Calculated properties

According to HSE06 + Boltzmann transport with a constant mean free path, HgTaS2 (space group R-3m) (r2SCAN structure) (remark: the same calculation in r2SCAN missed its lab check; without dispersion, so weakly bound layers or chains may lie too far apart; the lattice has imaginary phonons at 295 K in one or more functionals; so anisotropic that a polycrystal's value can lie far from the mean) has an effective carrier density derived from the magnitude of the averaged Hall coefficient at 295 K of 2.68 ×10²² cm⁻³ and a Hall mobility μ<sub>H</sub> at 295 K per nanometer of mean free path of 1.14 cm2/V·s.
At the LAK + Boltzmann transport with a constant mean free path level, ZrNiAl (space group P-62m) (r2SCAN structure) (remark: the same calculation in r2SCAN missed its lab check; so anisotropic that a polycrystal's value can lie far from the mean) shows an effective carrier density derived from the magnitude of the averaged Hall coefficient at 295 K of 0.180 ×10²² cm⁻³.